First-principles data

r²SCAN on r²SCAN+rVV10 geometries predicts that a C atom (in C4H12HfO4; bonded to 3 H and O; C-O 1.45 Å) of reacted Hf(OMe)4 (split into C3H9HfO3 (on O) and CH3O (on Si)) on amorphous SiO2 with 4.1 F per nm² (coverage 0.69 per nm²) (remark: one small patch, and a learned potential made the glass; the surface is metastable, as it has a lower form; other products may be lower) has a Bader charge of C (ground state) of 0.40 e, a Bader charge of C (with the core hole, counting its charge) of -0.62 e and an adsorbate's gain of Bader electrons with the core hole (which overstates the charge transfer) of 0.12.